Simulation summary

Calculations on SrCu<sub>3</sub>Cr<sub>4</sub>O<sub>12</sub> [Im-3, No. 204] with r2SCAN+U yield a logarithmic derivative of the magnetic moment with respect to volume of 0.55 and a modulus of hydrostatic compression of 221 GPa.